First-principles data

compound  symmetry  case  functional  remark  result
zinc-blende cadmium(II) telluride  No. 216  (Na(Cd)–V(Te)) defect complex, charge +1, atom: Na with 3 Te at 2.95 Å, part of the defect  r2SCAN ΔSCF  such values missed their lab check, which had only other elements  Na 1s core-level binding energy shift relative to substitutional Na on the Cd site in charge state -1 1.50 eV; initial-state term of ΔE_B(Na 1s) (reference: Na on the Cd site, defect charge -1) 1.35 eV; final-state contribution to the Na 1s core-level shift relative to Na on the Cd site in charge state -1 0.15 eV
calcium difluoride  No. 225  (Na(Ca)–Fᵢ) defect complex, charge 0, atom: Na with 8 F at 2.18 to 2.81 Å, part of the defect  r2SCAN ΔSCF  such values missed their lab check, which had only other elements  Na 1s core-level binding energy shift relative to substitutional Na on the Ca site in charge state -1 0.43 eV; initial-state term of ΔE_B(Na 1s) (reference: Na on the Ca site, defect charge -1) 0.56 eV; final-state contribution to the Na 1s core-level shift relative to Na on the Ca site in charge state -1 -0.13 eV